Simulation summary

With DFT (LDA), we obtain for BaAg2Pb (R-3m, no. 166) a density of states within about 0.2 eV of the Fermi level of 0.315 states/eV per atom and a mean Fermi velocity of 6.670 10⁵ m/s.